{"formula": "BaZrO3 perovskite", "case": "(111)-oriented film under 0% biaxial strain, space group C2/m, pseudocubic setting with a ≤ b ≤ c", "xc": "r2SCAN+rVV10", "remark": "this method missed its lab check; its symmetry isn't settled; r2SCAN+rVV10 missed a lab check of how strain shifts anatase's soft mode", "soft-mode share of the ionic permittivity along a": 0.52, "soft-mode share of the ionic permittivity along b": 0.52}